First-principles data

Compound & System & Functional & Remark & Energy above the AbBcBbA BaAcAaB stacking [meV per unit cell] & Interlayer distance between facing atomic planes [angstrom] & Electrostatic potential difference (vacuum above minus vacuum below) [mV] & in-plane rigid-layer mode frequency [cm⁻¹] & LB mode frequency (rigid-layer approximation) [cm⁻¹] & Electron transfer from the bottom layer to the top layer [×10¹² cm⁻²] \\
\hline
bilayer of MoSiGeN4 (N-Ge-N-Mo-N-Si-N from the bottom) on MoSi2N4 in AbBcBbA CbBaBbC stacking & sites lettered from the bottom, anions in capitals, strained to a common lattice & r²SCAN+rVV10 & not checked against measurements & 38.65 & 3.033 & 559.4 & 10.8 & 30.5 & 0.60 \\